Compound; Symmetry; Case; Functional; 1D anharmonic fundamental frequency along this mode [cm-1]; Anharmonic wavenumber of the first overtone [cm-1]; Anharmonic fundamental wavenumber with deuterium substituted for both hydrogen atoms [cm-1]; Anharmonic H/D frequency ratio; Anharmonic frequency shift relative to the harmonic value [%]
wurtzite beryllium monoxide; P6₃mc; H–H complex (Hᵢ–Hᵢ), charge 0, C3v symmetry, local vibrational mode: the highest of 3, mainly a stretch of H-H; r2SCAN; 4629; 9048; 3320; 1.394; -4.5